First-principles data

Formula & Space group & Case & Method & Remark & Energy of substitution [eV] \\
\hline
platinum monoboride & No. 166 & substitutional Pd impurity at the Pt site (Pd_Pt), substitution level 1/14 & PBEsol & - & 0.17 \\
Bi2 Hf6 V1 & No. 157 & substitutional P impurity at the Bi site (P_Bi), substitution level 1/6 & r2SCAN & - & -1.75 \\
C2 Si1 Zr1 & No. 156 & substitutional Nb impurity at the Zr site (Nb_Zr), substitution level 1/9 & r2SCAN+D3(BJ)-ATM+SOC & doubtful & 0.81 \\
Al8 Mn5 & No. 160 & substitutional Fe impurity at the Al site (Fe_Al) (next to 9 Al and 3 Mn), substitution level 1/16 & MACE-MPA-0 (machine-learned potential) & - & -1.24 \\
iron disilicide & No. 64 & substitutional Ir impurity at the Fe site (Ir_Fe) (site 1 of 2), substitution level 1/8 & optPBE-vdW & doubtful: it includes the strain energy of another functional's geometry & 0.27 \\
ilmenite nickel(II) titanate & - & substitutional Pb impurity at the Ni site (Pb_Ni), substitution level 1/8 & PBEsol & not the ground state & 0.69 \\
Cd1 Ge2 Na6 & No. 12 & substitutional In impurity at the Cd site (In_Cd), substitution level 1/4 & LDA & doubtful: it includes the strain energy of another functional's geometry & 0.19 \\
Ba1 Ge2 Rh3 & No. 74 & substitutional As impurity at the Ge site (As_Ge), substitution level 1/12 & r2SCAN+SOC & doubtful: it includes the strain energy of another functional's geometry & -0.26 \\
Cs1 Sb1 Sn1 & No. 186 & substitutional Si impurity at the Sb site (Si_Sb), substitution level 1/8 & PBEsol+D3(BJ) & doubtful: it includes the strain energy of another functional's geometry & 1.17 \\
Co1 Nb3 S6 & No. 182 & substitutional Zr impurity at the Nb site (Zr_Nb) (site 1 of 2), substitution level 1/12 & PBEsol & - & -0.67 \\
Ta5Si3 & Fmmm & Ag substituting for Ta (11-fold site), 1 in 20 & PBEsol & - & 2.53 \\
Al5 As1 P1 Sb3 & No. 160 & substitutional Si impurity at the Al site (Si_Al) (next to 3 P and 1 Sb), substitution level 1/20 & rMS-RPBEl & doubtful: it includes the strain energy of another functional's geometry & 1.98 \\